formula, system, functional, remark, activation energy from the adsorbed reactant [eV], "reverse barrier height, Eb,rev, from products at infinite separation on the surface [eV]"
reaction HI* → H* + I* on Rh(111) precovered with 1.9 (Cp) per nm², 1.57 nm² cell, r2SCAN+rVV10//rev-vdW-DF2, the same calculation in rev-vdW-DF2 missed its lab check on clean surfaces' barriers; the saddle is mainly another motion than the bond's breaking; the slab's lower magnetic state isn't used, 0.03, 2.36